According to LDA (VWN), alpha-MoSi2 has a calculated bandgap of 0.00 eV. At the r2SCAN+D3(BJ) level, a neutral Li vacancy (site 2 of 3) in Li6SiWS8 (P-42m) (32-atom cell) (remark: doubtful: the average over energy may be far from the value at the Fermi level itself, and can even change the other way) shows a N(E) within ~0.4 eV of E_F of 0.281 states/eV per atom. At the PET-MAD-S 1.6 (machine-learned potential) level, WMoSi4 (#67) shows a volume per atom of 13.3 Å³/atom. At the DFT (PBEsol) level, lithium incorporated on the silver sublattice in CuPt-type PtAg (Li doping level: 12.5%) shows a N(E) within ~0.4 eV of E_F of 0.438 states/eV per atom. At the rev-vdW-DF2 level, a neutral Mg-on-Sn antisite (site 1 of 3) in MgSnO2 (Pm) (24-atom cell) shows an average outward displacement of the defect's nearest neighbors of 0.016 Å and a maximum host-atom displacement of 0.321 Å. According to PBE+D3(BJ), a sheet of WSSe (P-3m1) (3 layers) has a cleavage energy of 0.60 J m-2. According to DFT-LDA, AgAlSSe(010) (#9) (4.1 Å thick layer) has an electron affinity of 3.87 eV. In experiments on HgS (phase not stated), the ionisation energy is 5.9 eV (photoelectric threshold). At the WC level, the (10-10) surface of wurtzite HgS (P63mc) (10.8 Å film) shows an ionization potential (IP) of 5.50 eV. According to DFT (PBEsol), HfZrSe4(11-20) (#166) (9.9 Å thick layer) has a work function of 4.92 eV. According to DFT (PBEsol), TiNiSi2(100) (#31) (9.5 Å thick layer) has a work function of 4.36 eV. According to r2SCAN+rVV10, CoNiSi2(001) (#4) (8.8 Å thick layer) has a calculated bandgap of 0.00 eV. At the PET-OMat-S (machine-learned potential) level, In2GaAs3(100) (#119) (8.4 Å thick layer) shows a specific surface energy of 0.46 J m-2.